Computed values

Compound	Space group	System	Functional	Strong-absorption edge at α = 10 × 10⁴ cm⁻¹ [eV]	Reflectance R at λ = 589 nm [%]	Refractive index at 589 nm	Optical constant k at λ = 589 nm	Refractive index at 193 nm	Optical constant k at λ = 193 nm
Na₄AlGaF₁₀	C2/m, monoclinic	[100], [010] shear strain component = +5.4%	r²SCAN	7.965	2.092	1.338	0.000	1.428	0.000
ordered Sn₀.₅Ge₀.₅O₂	I4̄, tetragonal	-	HSE06	5.230	4.854	1.565	0.000	1.832	0.490
BaAl₂TiO₆	R3̄, rhombohedral	lattice parameters set to BaAl₂HfO₆ values	HSE06	4.961	8.820	1.845	0.000	1.930	0.418
H4MnO2F2	C2/m	on the lattice of H4CuO2F2	HSE12s	9.366	3.505	1.461	0.000	1.546	0.013